At the DFT (LDA) level, trigonal TiSi<sub>2</sub>C<sub>3</sub> (P3m1) (+1.5% biaxial strain in the (0001) plane) shows a volume of 11.1 Å3/atom.

According to DFT-PBEsol, tetragonal BaSrMo<sub>2</sub>O<sub>8</sub> (I-4) (remark: doubtful) has an electron band mass of 2.59 mₑ.